Computed values

1. MnPd9Au2 (space group P4/mmm): r²SCAN a-axis length 3.938 Å, c-axis length 11.85 Å